DFT results

r2SCAN+D3(BJ) gives a 2D sheet of SSb₄Se₂Te₃ (Cm, no. 8) (3 layers) (remark: doubtful) an ionization energy of 5.17 eV.
GGA-PBEsol predicts that neutral S on the Se site (S_Se) in a sheet of Ga₂SSe (32-atom cell) has an ionization energy of 6.02 eV.
GGA-PBEsol gives the (010) facet of M'-type yttrium orthotantalate (16.3 Å film) an ionization energy of 7.63 eV.
DFT-LDA predicts that the (001) facet of indium monoiodide (Cmcm, no. 63) (4.7 Å film) has an ionization energy of 5.64 eV.
GGA-PBE gives the (100) surface of YScO3 (Pnma) (11.5 Å film) an ionization energy of 5.86 eV.
HSE predicts that the (100) facet of GeHgSe₂ (Pmn2₁, no. 31) (3.9 Å film) has an ionization energy of 6.00 eV.
DFT-LDA predicts that a 2D sheet of BrGe₂P has an ionization energy of 5.76 eV.
r²SCAN gives a P substitutional on S (P_S) in a sheet of indium(II) sulfide (5.56% P) an ionization energy of 6.36 eV.
r²SCAN gives the (0001) facet of α-quartz germanium(IV) oxide (9.6 Å film) an ionization energy of 8.71 eV.
HSE predicts that the (111) facet of FeH₆Sr₂ (Fm3̄m, no. 225) (4.3 Å film) (remark: doubtful) has an ionization energy of 3.60 eV.
GGA-PBEsol predicts that the (11-20) surface of wurtzite MgSe (P63mc) (6.3 Å film) has an ionization energy of 6.14 eV.
GGA-PBEsol gives the (112̄0) facet of AsGaInSb (P3m1, no. 156) (8.6 Å film) an ionization energy of 4.90 eV.
rev-vdW-DF2 predicts that a 2D sheet of S₃SeSn₂ (C2/m, no. 12) (1 layer) has an ionization energy of 6.35 eV.
DFT-LDA predicts that the (112̄0) facet of Al₂CS (R3m, no. 160) (6.9 Å film) has an ionization energy of 4.89 eV.
DFT-LDA predicts that the (110) facet of indium mononitride (F4̄3m, no. 216) (5.3 Å film) has an ionization energy of 5.50 eV.
HSE06+D3(BJ)-ATM gives the (100) facet of LaLiO₄Ti (P4/nmm, no. 129) (7.5 Å film) an ionization energy of 6.05 eV.
GGA-PBEsol predicts that the (100) surface of In3P2Sb (I-4m2) (4.3 Å film) has an ionization energy of 4.75 eV.
HSE03 gives the (100) facet of AsIn₃Sb₂ (I4̄m2, no. 119) (4.6 Å film) an ionization energy of 5.11 eV.
DFT-LDA predicts that the (010) facet of CdHg₂Mg₂S₂Te₃ (Cm, no. 8) (6.5 Å film) has an ionization energy of 5.70 eV.
DFT-LDA gives the (111) facet of germanium (10.0 Å film, hydrogen-capped) an ionization energy of 4.03 eV.
RPBE predicts that a (110) film of InAs (about 13 Å thick) has an ionization energy of 4.79 eV.
revPBE predicts that the (101̄0) facet of lonsdaleite (carbon) (P6₃/mmc, no. 194) (17.4 Å film, hydrogen-capped) has an ionization energy of 2.73 eV.
r²SCAN gives the (100) surface of WHfO4 (Pmn21) (6.1 Å film) an ionization energy of 3.66 eV.
HSE06@PBE gives the (100) surface of GeSiO4 (P21) (4.4 Å film) an ionization energy of 9.74 eV.